Computed values

According to r2SCAN+rVV10, Br4 Cu1 Li2 Na1 (I-42m, #121) has a me* (DOS) of 0.36 m_e, an effective density of states at the conduction band edge at 300 K of 5.4e+18 cm^-3, a CB1–CB2 separation of 1.28 eV, a hole effective mass mh* of 31 m_e, a hole density-of-states effective mass of 33 m_e and an effective valence band density of states (300 K) of 4.9e+21 cm^-3.
At the r2SCAN+U level, Ir1 Ni1 O4 (P2/c, #13) shows a me* (DOS) of 5.0 m_e, an effective density of states at the conduction band edge at 300 K of 2.8e+20 cm^-3, a CB1–CB2 separation within the CBM spin channel of 0.22 eV, a hole effective mass mh* of 4.1 m_e, a hole density-of-states effective mass of 6.8 m_e and an effective valence band density of states (300 K) of 4.4e+20 cm^-3.
According to r2SCAN+rVV10, C6H18CaN2O7 (C2/c, #15) has a me* (DOS) of 11 m_e, an effective density of states at the conduction band edge at 300 K of 8.6e+20 cm^-3, a CB1–CB2 separation of 0.00 eV, a hole effective mass mh* of 3.9 m_e, a hole density-of-states effective mass of 7.5 m_e and an effective valence band density of states (300 K) of 5.1e+20 cm^-3.
At the r2SCAN+rVV10 level, Cs2LiScBi2 (Ibam) shows a me* (DOS) of 4.1 m_e, an effective density of states at the conduction band edge at 300 K of 2.1e+20 cm^-3, a CB1–CB2 separation of 0.02 eV, a hole effective mass mh* of 0.81 m_e, a hole density-of-states effective mass of 1.6 m_e and an effective valence band density of states (300 K) of 4.9e+19 cm^-3.
According to r2SCAN+rVV10, C8H8ClNO6 (P-1) has a me* (DOS) of 4.2 m_e, an effective density of states at the conduction band edge at 300 K of 2.1e+20 cm^-3, a CB1–CB2 separation of 0.04 eV, a hole effective mass mh* of 5.9 m_e, a hole density-of-states effective mass of 6.8 m_e and an effective valence band density of states (300 K) of 4.5e+20 cm^-3.
At the r2SCAN level, O6 P1 Sr1 V1 (P2_1/c, #14) shows a me* (DOS) of 10 m_e, an effective density of states at the conduction band edge at 300 K of 8.1e+20 cm^-3, a CB1–CB2 separation of 0.00 eV, a hole effective mass mh* of 4.9 m_e, a hole density-of-states effective mass of 4.7 m_e and an effective valence band density of states (300 K) of 2.5e+20 cm^-3.
According to r2SCAN+U, Cr2 O8 Sr3 (P1, #1) has a me* (DOS) of 7.4 m_e, an effective density of states at the conduction band edge at 300 K of 5.1e+20 cm^-3, a CB1–CB2 separation within the CBM spin channel of 0.01 eV, an energy separation to the opposite-spin conduction band minimum of 0.89 eV, a hole effective mass mh* of 5.2 m_e and a hole density-of-states effective mass of 4.1 m_e.
According to r2SCAN, NaAm3Ti2Sb2O14 (C2/m) has a me* (DOS) of 4.6 m_e, an effective density of states at the conduction band edge at 300 K of 2.4e+20 cm^-3, a CB1–CB2 separation within the CBM spin channel of 0.01 eV, an energy separation to the opposite-spin conduction band minimum of 0.19 eV, a hole effective mass mh* of 5.0 m_e and a hole density-of-states effective mass of 3.2 m_e.
According to r2SCAN+rVV10, Cl6 Mg2 Pb1 (P-31m, #162) has a me* (DOS) of 4.0 m_e, an effective density of states at the conduction band edge at 300 K of 2e+20 cm^-3, a CB1–CB2 separation of 0.00 eV, a hole effective mass mh* of 1.3 m_e, a hole density-of-states effective mass of 1.9 m_e and an effective valence band density of states (300 K) of 6.7e+19 cm^-3.
At the r2SCAN level, Cs1 O2 Tm1 (R-3m, #166) shows a me* (DOS) of 1.2 m_e, an effective density of states at the conduction band edge at 300 K of 3.3e+19 cm^-3, a CB1–CB2 separation of 2.77 eV, a hole effective mass mh* of 1.9 m_e, a hole density-of-states effective mass of 2.5 m_e and an effective valence band density of states (300 K) of 9.9e+19 cm^-3.
At the r2SCAN level, Yb2Cu(SO4)2(TeO3)2 (P-1) shows a me* (DOS) of 13 m_e, an effective density of states at the conduction band edge at 300 K of 1.2e+21 cm^-3, a CB1–CB2 separation within the CBM spin channel of 0.00 eV, an energy separation to the opposite-spin conduction band minimum of 3.62 eV, a hole effective mass mh* of 37 m_e and a hole density-of-states effective mass of 15 m_e.
According to r2SCAN, Ca1 F5 La1 (C2/c, #15) has a me* (DOS) of 41 m_e, an effective density of states at the conduction band edge at 300 K of 6.7e+21 cm^-3, a CB1–CB2 separation of 0.00 eV, a hole effective mass mh* of 4.0 m_e, a hole density-of-states effective mass of 8.5 m_e and an effective valence band density of states (300 K) of 6.2e+20 cm^-3.
At the r2SCAN level, spinel CuFeRh4S8 (F-43m) shows a me* (DOS) of 15 m_e, an effective density of states at the conduction band edge at 300 K of 1.5e+21 cm^-3, a CB1–CB2 separation within the CBM spin channel of 0.00 eV, a hole effective mass mh* of 4.9 m_e, a hole density-of-states effective mass of 8.6 m_e and an effective valence band density of states (300 K) of 6.4e+20 cm^-3.
At the r2SCAN level, Ag1 As4 Bi6 O20 (P-1, #2) shows a me* (DOS) of 4.0 m_e, an effective density of states at the conduction band edge at 300 K of 2e+20 cm^-3, a CB1–CB2 separation within the CBM spin channel of 2.81 eV, an energy separation to the opposite-spin conduction band minimum of 2.87 eV, a hole effective mass mh* of 14 m_e and a hole density-of-states effective mass of 6.7 m_e.
At the r2SCAN level, La1 Mo1 N3 (C2/c, #15) shows a me* (DOS) of 4.8 m_e, an effective density of states at the conduction band edge at 300 K of 2.7e+20 cm^-3, a CB1–CB2 separation of 0.11 eV, a hole effective mass mh* of 2.6 m_e, a hole density-of-states effective mass of 6.3 m_e and an effective valence band density of states (300 K) of 4e+20 cm^-3.
According to r2SCAN, CaMnPH (P4/nmm) has a me* (DOS) of 2.2 m_e, an effective density of states at the conduction band edge at 300 K of 8.4e+19 cm^-3, a CB1–CB2 separation within the CBM spin channel of 0.00 eV, a hole effective mass mh* of 1.1 m_e, a hole density-of-states effective mass of 1.7 m_e and an effective valence band density of states (300 K) of 5.6e+19 cm^-3.
At the r2SCAN+U level, InAlW2O8 (P-3m1) shows a me* (DOS) of 10 m_e, an effective density of states at the conduction band edge at 300 K of 8.2e+20 cm^-3, a CB1–CB2 separation of 0.00 eV, a hole effective mass mh* of 4.8 m_e, a hole density-of-states effective mass of 7.6 m_e and an effective valence band density of states (300 K) of 5.3e+20 cm^-3.
At the r2SCAN+rVV10 level, C14H19N3 (P2_1, #4) shows a me* (DOS) of 3.5 m_e, an effective density of states at the conduction band edge at 300 K of 1.6e+20 cm^-3, a CB1–CB2 separation of 0.19 eV, a hole effective mass mh* of 7.3 m_e, a hole density-of-states effective mass of 5.4 m_e and an effective valence band density of states (300 K) of 3.2e+20 cm^-3.
According to r2SCAN, K2 O12 Se4 Zn3 (C2/c, #15) has a me* (DOS) of 8.5 m_e, an effective density of states at the conduction band edge at 300 K of 6.2e+20 cm^-3, a CB1–CB2 separation of 0.00 eV, a hole effective mass mh* of 8.4 m_e, a hole density-of-states effective mass of 8.6 m_e and an effective valence band density of states (300 K) of 6.4e+20 cm^-3.
At the r2SCAN+U+rVV10 level, Br6 Ca1 Mn1 Sn1 (P-31c, #163) shows a me* (DOS) of 1.1 m_e, an effective density of states at the conduction band edge at 300 K of 2.9e+19 cm^-3, a CB1–CB2 separation within the CBM spin channel of 0.23 eV, a hole effective mass mh* of 1.3 m_e, a hole density-of-states effective mass of 2.3 m_e and an effective valence band density of states (300 K) of 8.7e+19 cm^-3.
At the r2SCAN level, Al1 Cu2 In1 S1 Se3 (P1, #1) shows a me* (DOS) of 0.13 m_e, an effective density of states at the conduction band edge at 300 K of 1.2e+18 cm^-3, a CB1–CB2 separation of 1.40 eV, a hole effective mass mh* of 1.0 m_e, a hole density-of-states effective mass of 1.7 m_e and an effective valence band density of states (300 K) of 5.4e+19 cm^-3.
At the r2SCAN+rVV10 level, C23H14O3 (P-1) shows a me* (DOS) of 9.6 m_e, an effective density of states at the conduction band edge at 300 K of 7.5e+20 cm^-3, a CB1–CB2 separation of 0.00 eV, a hole effective mass mh* of 13 m_e, a hole density-of-states effective mass of 9.9 m_e and an effective valence band density of states (300 K) of 7.8e+20 cm^-3.
At the r2SCAN level, Pb4Zr3TiO12 (P1) shows a me* (DOS) of 2.7 m_e, an effective density of states at the conduction band edge at 300 K of 1.1e+20 cm^-3, a CB1–CB2 separation of 0.07 eV, a hole effective mass mh* of 0.88 m_e, a hole density-of-states effective mass of 1.3 m_e and an effective valence band density of states (300 K) of 3.7e+19 cm^-3.
At the r2SCAN+rVV10 level, Nb1 P4 Rb5 Sr1 (Cc, #9) shows a me* (DOS) of 4.1 m_e, an effective density of states at the conduction band edge at 300 K of 2e+20 cm^-3, a CB1–CB2 separation of 0.42 eV, a hole effective mass mh* of 3.6 m_e, a hole density-of-states effective mass of 3.3 m_e and an effective valence band density of states (300 K) of 1.5e+20 cm^-3.
According to r2SCAN+rVV10, Ba2 Br1 H1 O1 (Cmme, #67) has a me* (DOS) of 1.2 m_e, an effective density of states at the conduction band edge at 300 K of 3.3e+19 cm^-3, a CB1–CB2 separation of 0.00 eV, a hole effective mass mh* of 2.6 m_e, a hole density-of-states effective mass of 7.0 m_e and an effective valence band density of states (300 K) of 4.6e+20 cm^-3.
At the r2SCAN level, Mg1 Mn1 O6 Tl2 (R3, #146) shows a me* (DOS) of 0.36 m_e, an effective density of states at the conduction band edge at 300 K of 5.4e+18 cm^-3, a CB1–CB2 separation within the CBM spin channel of 0.98 eV, a hole effective mass mh* of 4.8 m_e, a hole density-of-states effective mass of 8.2 m_e and an effective valence band density of states (300 K) of 5.9e+20 cm^-3.
According to r2SCAN, BiWSbO6 (C2) has a me* (DOS) of 4.0 m_e, an effective density of states at the conduction band edge at 300 K of 2e+20 cm^-3, a CB1–CB2 separation of 0.72 eV, a hole effective mass mh* of 2.6 m_e, a hole density-of-states effective mass of 4.0 m_e and an effective valence band density of states (300 K) of 2e+20 cm^-3.
According to r2SCAN+rVV10, Fr2SnAt2Cl2 (I4/mmm) has a me* (DOS) of 0.79 m_e, an effective density of states at the conduction band edge at 300 K of 1.8e+19 cm^-3, a CB1–CB2 separation of 0.00 eV, a hole effective mass mh* of 0.36 m_e, a hole density-of-states effective mass of 0.97 m_e and an effective valence band density of states (300 K) of 2.4e+19 cm^-3.
At the r2SCAN+rVV10 level, Pb1 S4 Sn3 (Pm, #6) shows a me* (DOS) of 0.42 m_e, an effective density of states at the conduction band edge at 300 K of 6.8e+18 cm^-3, a CB1–CB2 separation of 0.62 eV, a hole effective mass mh* of 0.23 m_e, a hole density-of-states effective mass of 0.44 m_e and an effective valence band density of states (300 K) of 7.2e+18 cm^-3.
At the r2SCAN level, La1 O2 Rb1 (P6_3/mmc, #194) shows a me* (DOS) of 1.8 m_e, an effective density of states at the conduction band edge at 300 K of 5.9e+19 cm^-3, a CB1–CB2 separation of 0.41 eV, a hole effective mass mh* of 2.5 m_e, a hole density-of-states effective mass of 3.7 m_e and an effective valence band density of states (300 K) of 1.8e+20 cm^-3.
At the r2SCAN level, Ba6 O1 S15 Ti5 (C222_1, #20) shows a me* (DOS) of 1.4 m_e, an effective density of states at the conduction band edge at 300 K of 4.3e+19 cm^-3, a CB1–CB2 separation of 0.00 eV, a hole effective mass mh* of 1.6 m_e, a hole density-of-states effective mass of 2.6 m_e and an effective valence band density of states (300 K) of 1e+20 cm^-3.
According to r2SCAN+U, Bi1 Mn1 O5 P1 (P-1, #2) has a me* (DOS) of 1.9 m_e, an effective density of states at the conduction band edge at 300 K of 6.5e+19 cm^-3, a CB1–CB2 separation within the CBM spin channel of 0.06 eV, a hole effective mass mh* of 16 m_e, a hole density-of-states effective mass of 18 m_e and an effective valence band density of states (300 K) of 1.9e+21 cm^-3.